First-principles data

At the HSE06 ΔSCF level, a Ga atom (bonded to 3 N at 1.94 Å; 2.0 Å from the defect's centre; 1.0 Å into the Al0.25Ga0.75N from the interface at the N face (000-1) of GaN) at an N vacancy (charge +1; 1.6 Å into the Al0.25Ga0.75N from the interface at the N face (000-1) of GaN) in a stack of pseudomorphic Al0.25Ga0.75N on GaN(0001) (remark: atoms' shifts narrowly missed their lab check; one small model of the interface; the alloy is an ordered stand-in; includes this model's interface dipole) shows a shift in the gallium 2p core-electron binding energy from its mean inside the pristine GaN of 0.59 eV. According to r2SCAN meta-GGA, an O atom (bonded to 3 In; 3.59 Å from the defect) at interstitial H (charge -1; as a hydroxyl; nearest metals In at 2.4 Å, In at 2.5 Å, In at 2.5 Å, In at 2.6 Å and Ga at 3.0 Å) in indium gallium oxide (amorphous, 2 In per 1 Ga) (remark: not checked against measurements; a learned potential made the glass; metals trap two of the electrons, and in HSE06 such forms are almost never as stable as charge +1; includes a lasting rearrangement of the glass; without the cell's charged background, about 0.2 eV higher per unit of positive charge; with the core hole its sign may differ) has an initial-state chemical shift of the O 1s binding energy from its mean in the defect-free film of -0.36 eV and an initial-state O 1s core-level binding energy shift relative to the same atom in the defect-free structure of 0.23 eV. According to r²SCAN on HSE06 geometries, P_O in bixbyite In₂O₃ (Ia3̄) (defect charge +2, electron spin 1/2, point symmetry ~C1) (remark: this charge is never the stable one) has a total spin population on the In atoms of 0.08 electrons, a total spin population on the O atoms of 0.34 electrons and a total spin population on the P atoms of 0.58 electrons. According to r²SCAN+rVV10, Ba₄Hf₃O₁₀ (Ruddlesden-Popper) ((001) film, -2% biaxial, Cmce, axes from the ideal Ruddlesden-Popper cell, labelled a ≤ b) (remark: this method missed its lab check; r2SCAN+rVV10 missed a lab check of how strain shifts anatase's soft mode) has a polar soft-mode frequency ωSM along a of 122 1/cm, a soft-mode frequency along the b axis of 122 1/cm, a frequency of the c-polarised soft phonon of 135 1/cm, a relative weight of the soft mode in the phonon part of the permittivity (E ∥ a) of 0.10, a relative contribution of the soft mode to the lattice dielectric constant along b of 0.10 and a ratio of the soft-mode dielectric strength to the ionic permittivity along c of 0.20. According to r2SCAN meta-GGA, La substituting for Hf at the (011) twin boundary in monoclinic HfO2 (substituting on the most open Hf site, charge -1, one solute atom per 1.13 nm²) (remark: not checked against measurements; no finite-size charge correction; the two grains differ in potential) has a ΔE_seg from a substitutional site in bulk HfO₂ (negative = attractive) of -1.45 eV. At the binary-encounter-Bethe (BEB) theory on Hartree-Fock orbitals with an ωB97M-V threshold level, gaseous La(OMe)3 (name: trimethoxolanthanum) (remark: not checked against measurements) shows a total ionisation cross section σ_ion for 10 eV electrons of 0.257 Å², a total ionisation cross section σ_ion for 12 eV electrons of 1.24 Å², a total ionisation cross section σ_ion for 15 eV electrons of 2.97 Å² and a total ionisation cross section σ_ion for 20 eV electrons of 6.78 Å². According to r2SCAN meta-GGA, Br_O in wurtzite BeO (P6₃mc) has a r_min(Br–Be), charge state q = 0 of 2.04 angstrom, a displacement of Br from the lattice site in charge state 0 of 0.06 angstrom, a r_min(Br–Be), charge state q = -1 of 2.03 angstrom and a displacement of Br from the lattice site in charge state -1 of 0.06 angstrom. According to r²SCAN-D4/SMD//B3LYP-D4, the HCl-mediated splitting of the In–O bond in the In(OH)₂(H₂O)-OSi(OH)₃ cluster model of indium silicate in aqueous media (3 additional explicit water molecules, 1 M preassociated etchant, incoming ligand binds to the metal first) (remark: this method missed its lab check; the change with temperature is unreliable; the metal has fewer neighbors than in many solids, so may react far more easily than its film; the metal may hold too few waters; ωB97M-V's barriers on metals are below measured ones; forms with a further bridge, which can be much lower, were left out) has a log10 of the per-bond transition state theory rate in s⁻¹ at 80 °C with 1 M preformed etchant complex of 8.9. At the PBE0-D3(BJ)//ωB97X-D3(BJ) level, the gas-phase dissociation CoCp(C2Me2)(CO) → CoCp(CO) + MeC≡CMe (C2Me2: 2-butyne) (remark: not checked against measurements) shows a BDE at 0 K of 0.80 eV. At the RPBE ΔSCF on r²SCAN+rVV10 geometries level, a C atom (in CO; bonded to O, and to 3 Cu of the surface; one of 2 alike) of the adsorbed product of the step W(CO)5* → W(CO)4* + CO* (earlier: W(CO)6 dissociates at its bond to CO) on bare Cu(111) (coverage 1.14 per nm²) (remark: its lab check passed, but had no case like this; the product may have lower forms) shows a C 1s binding energy (referenced to the Fermi level, calibrated to one measured line) of 285.53 eV. According to DD-RSH-CAM, Ba on Ti's site in cubic SrTiO3 (Pm-3m) (remark: a further charge may be stable) has a q_max (stable charge states) of 0.00 e and a q_min (lowest stable charge state) of -2 e. At the RPBE ΔSCF on r²SCAN+rVV10 geometries level, a C atom (in C2H6N; bonded to 3 H and N) of reacted SiMe2(NMe2)2 (split into C4H10NSi (on Ti), 2 × H (on Ti) and C2H6N (on Ti)) on clean Ti(0001) (coverage = 0.84/nm2) (remark: not checked against measurements; other products may be lower) shows a work-function-corrected C 1s BE shift (adsorbate-free surface Φ added) relative to C bonded to 3 H and N in gas-phase Me2Si(NMe2)2 of -1.02 eV. According to r²SCAN on r²SCAN+rVV10 geometries, a free-standing (111) film of 6 cation layers cut from polar orthorhombic (Pca21) Hf0.5Zr0.5O2 (polar axis c, Hf and Zr in alternate planes, 1×2 cell, with 2 × (OH⁻ added on the positive face and H⁺ added on the negative face), doped with 2 Y for Hf and 1 O vacancy per 91 Å² cell, dopants in the outermost cation layer at the polarization's positive face) (remark: not checked against measurements; includes a lasting rearrangement of the host) has an E_sol (from bixbyite Y₂O₃, releasing m-HfO₂) of -1.046 eV per Y. According to r²SCAN+rVV10 on rev-vdW-DF2 geometries, an ordered monolayer of the phosphonic acid C18H39O3P (R-PO(OH)2 → RPO3H* + H*, R = octadecyl, H* on a surface anion) on clean GaN(101̄0) surface (molecular coverage 4.06 nm⁻², 2 per periodic cell) (remark: this kind of calculation missed its lab check; such changes were mostly too negative; protons moved, so the layer isn't quite the equation's product) has a Φ_coated − Φ_uncoated (step in E_vac at zero band bending) of 0.38 eV. According to harmonic transition-state theory on optB88-vdW//rev-vdW-DF2, the reaction CH3CH2I* → C2H5* + I* on Rh(111) precovered with 3.0 PF3 per nm² (1.01 nm² cell) (remark: the same calculation in rev-vdW-DF2 missed its lab check on clean surfaces' barriers) has a log10 of the forward rate coefficient in s⁻¹ at 200 °C of 6.6, a log10 of the forward rate coefficient in s⁻¹ at 300 °C of 7.7, a log10 of the forward rate coefficient in s⁻¹ at 400 °C of 8.4 and a log10 of the reverse rate constant in s⁻¹ at 300 °C, per site at unit coverages of -3.1. According to DD-PBE0 on HSE06 geometries, the Si_Al–Ga_Al pair in theta-Al₂O₃ (charge 0, spin 1/2, on the Al site with 4 O at a mean 1.77 Å and the Al site with 4 O at a mean 1.77 Å, about C1 symmetry, nucleus: O with 1 Ga at 1.90 Å and 3 Al at 1.91 to 1.94 Å, 3.37 Å from the atom with the most spin) (remark: this charge is never the stable one) has a ¹⁷O A_iso of -79.8 MHz, a ¹⁷O anisotropic HFCC A_aniso (A∥ = A_iso + 2A_aniso) of -8.31 MHz, a CQ(¹⁷O) of -1.70 MHz and a Voronoi spin population of the atom of 0.059 electrons. At the LAK on r²SCAN geometries level, an O atom (neighbours Zn at 2.00 Å (which has 3 O), In at 2.14 Å (5 O), In at 2.22 Å (5 O), Zn at 2.23 Å (5 O), Zn at 2.24 Å (5 O); 2.85 Å from the defect) at an O vacancy with one H 2.7 Å away (charge 0; as H on metal; the missing O was bonded to 1 In and 3 Zn; the metals nearest to the vacant site are Zn at 1.8 Å, Zn at 1.9 Å, Zn at 1.9 Å, In at 2.6 Å and In at 2.9 Å) in amorphous In-Zn oxide (In:Zn = 1:2) (remark: a learned potential made the glass; it may ionize in a larger cell; this form is never the stable one in HSE06) shows a s-projected atomic spin population (PAW sphere) of 0.004 electrons and an atomic p spin population (PAW sphere) of 0.042 electrons. According to HSE06 hybrid DFT, C on N's site next to O on N's site in h-BN (P63/mmc) (at the measured lattice, charge +1, spin 1/2, about Cs symmetry, nucleus: B with 2 N at 1.43 to 1.44 Å and 1 C at 1.51 Å, 1.51 Å from the atom with the most spin) has a CQ(¹¹B) of 4.13 MHz, an asymmetry parameter of the electric-field-gradient (EFG) tensor of 0.23, a Voronoi spin population of the atom of 0.028 electrons, a s-projected spin magnetization within the atom's PAW sphere of -0.004 electrons and a PAW-sphere p spin population of the atom of 0.001 electrons. At the r2SCAN meta-GGA level, tin-doped InAlP₂ (P-4m2) with [Sn_Al] = 1.4×10²¹ cm⁻³ (12.5% of that sublattice) (ordered alloy, periodic dopants in charge state q = 0, undoped lattice parameters from r2SCAN, w/o SOC) (remark: not checked against measurements; its carriers are neither clearly free nor bound) shows a magnetic moment per dopant atom of 0.89 μB, a magnetic moment of the tin atom of 0.14 μB and a local magnetic moment on the neighbors of Sn of 0.29 μB. At the r2SCAN meta-GGA level, a Zn atom (bonded to 4 O; 3.70 Å from the defect) at an O vacancy holding two H (charge 0; as two H on metals; the missing O was bonded to 2 Ga and 2 Zn; nearest metals Zn at 1.9 Å, Ga at 2.0 Å, Ga at 2.1 Å, Zn at 2.4 Å and Zn at 3.4 Å) in amorphous 1:3:2 indium-gallium-zinc oxide (remark: such values missed their lab check; a learned potential made the glass) shows a nuclear quadrupole coupling constant C_Q of ⁶⁷Zn of 23.3 MHz and an EFG tensor asymmetry of 0.53. According to r2SCAN meta-GGA, an O atom (bonded to 2 Ga and 1 Zn; 3.26 Å from the defect) at interstitial H (charge -1; as H on metal; nearest metals Zn at 1.6 Å, Zn at 1.7 Å, Zn at 2.8 Å, Zn at 3.1 Å and Zn at 3.2 Å) in amorphous Ga-Zn oxide (Ga:Zn = 1:5) (remark: not checked against measurements; a learned potential made the glass; usually not the lowest form at this charge; includes a lasting rearrangement of the glass; without the cell's charged background, about 0.2 eV higher per unit of positive charge; with the core hole its sign may differ) has an initial-state chemical shift of the O 1s binding energy from its mean in the defect-free film of 0.50 eV and an initial-state O 1s core-level binding energy shift relative to the same atom in the defect-free structure of 0.37 eV. According to HISS, Hg_Ti in rutile (TiO₂) (N↑ − N↓ equivalent to 0 μB at q = 0 and 1 μB at q = -1, higher-lying local minimum at q = -1) (remark: one charge is never the lowest (negative U); the carrier changes its orbital on the way; depends on the cell's size; the host also self-traps holes; from an extrapolated curve; such barriers missed their lab check, and real ones can be far lower) has a classical barrier for hole capture at charge state -1 (configuration-coordinate diagram) of 1.14 eV and a Marcus barrier height for hole trapping at the defect with charge -1 of 1.36 eV. At the PBEsol on r²SCAN geometries level, interstitial Re (Reᵢ) diffusion in TiSi₂ (titanium silicide) (Fddd) (cell setting with a < b < c) (remark: not checked against measurements) shows an activation energy for migration in the [11̄0] direction of 1.05 eV, an Em (3D) of 1.08 eV, a dissolution energy of Re at the rate-limiting saddle point (reference: bulk rhenium) of 4.16 eV, a ΔE (true interstitial − most stable form, on a host atom's site) of 0.24 eV and an activation energy for migration as a true interstitial, with no stop on a host atom's site of 0.83 eV. According to HSE06 on r²SCAN geometries, an O atom (bonded to 3 In; 3.71 Å from the defect) at an O vacancy with one H 2.0 Å away (charge -1; as H on metal; the missing O was bonded to 3 In; the metals nearest to the vacant site are In at 1.7 Å, In at 1.7 Å, In at 2.2 Å, Ga at 3.6 Å and Ga at 3.6 Å) in amorphous 3:1:2 indium-gallium-zinc oxide (remark: such values missed their lab check; a learned potential made the glass; metals trap two of the electrons, and in HSE06 such forms are almost never as stable as charge +1) has an oxygen-17 quadrupolar coupling C_Q of 4.38 MHz.